compound	system	theory	remark	result
the aqueous equilibrium [Mn(H2O)6]²⁺ + C3H3N2⁻ ⇌ [Mn(C3H4N2)(OH)(H2O)4]⁺ + H2O	ligand, in any protonation state: imidazole	ωB97M-V/SMD//B3LYP-D4 with no outer waters	this method missed its lab check; the method's mean absolute error on like measurements is 8.1 log units	log10 of the complex formation constant at 25 °C 8.0; standard Gibbs free energy of reaction at 25 °C -45.7 kJ mol⁻¹
aqueous-phase conversion of [Fe(H2O)6]³⁺ to [FeCl(H2O)5]²⁺ by coordination of Cl⁻ and loss of H2O	-	PBE0-D3(BJ)/SMD//B3LYP-D4 with no outer waters	the same calculation in ωB97M-V/SMD missed its lab check; the method's mean absolute error on like measurements is 8.8 log units	log10 of the complex formation constant at 25 °C 15.8
aqueous complexation of [Fe(H2O)6]³⁺ with the dianion C7H3NO4²⁻ yielding [Fe(C7H3NO4)(H2O)3]⁺ plus 3 H2O	ligand, in any protonation state: dipicolinate	ωB97M-V/SMD//B3LYP-D4 with 12 explicit outer waters	this method missed its lab check; the method's mean absolute error on like measurements is 1.8 log units; a structure keeps a stray imaginary mode	log10 of the complex formation constant at 25 °C 15.2; standard Gibbs free energy of reaction at 25 °C -86.6 kJ mol⁻¹
the aqueous equilibrium [Pb(NH3)(H2O)5]²⁺ + NH3 ⇌ [Pb(NH3)2(H2O)2]²⁺ + 3 H2O	-	ωB97M-V/SMD//B3LYP-D4 with no outer waters	this method missed its lab check; the method's mean absolute error on like measurements is 8.1 log units	log10 of the complex formation constant at 25 °C 5.0; standard Gibbs free energy of reaction at 25 °C -28.7 kJ mol⁻¹
[Ca(H2O)9]²⁺ + SO4²⁻ = [Ca(SO4)(H2O)5] + 4 H2O (aqueous)	ligand, in any protonation state: sulfate	PBE0-D3(BJ)/SMD//B3LYP-D4 with no outer waters	the same calculation in ωB97M-V/SMD missed its lab check; the method's mean absolute error on like measurements is 8.8 log units	log10 of the complex formation constant at 25 °C 13.3
reaction of [Ni(H2O)6]²⁺ with N2H4 in water to give [Ni(N2H4)(H2O)5]²⁺ and H2O	ligand, in any protonation state: hydrazine	LC-ωPBE-D3(BJ)/SMD//B3LYP-D4 with no outer waters	the same calculation in ωB97M-V/SMD missed its lab check; the method's mean absolute error on like measurements is 8.8 log units	log10 of the complex formation constant at 25 °C 7.1
the aqueous equilibrium [Ru(C3H4N2)(H2O)5]³⁺ + C3H4N2 ⇌ [Ru(C3H4N2)2(H2O)4]³⁺ + H2O	ligand, in any protonation state: pyrazole	ωB97M-V/SMD//B3LYP-D4 with 12 explicit outer waters	this method missed its lab check; the method's mean absolute error on like measurements is 1.8 log units	log10 of the complex formation constant at 25 °C 8.4; standard Gibbs free energy of reaction at 25 °C -47.8 kJ mol⁻¹
aqueous ligand substitution [ScF3(H2O)3] + F⁻ → [ScF4(H2O)2]⁻ + H2O	-	r2SCAN-D4/SMD//B3LYP-D4 with no outer waters	the same calculation in ωB97M-V/SMD missed its lab check; the method's mean absolute error on like measurements is 8.8 log units	log10 of the complex formation constant at 25 °C 15.6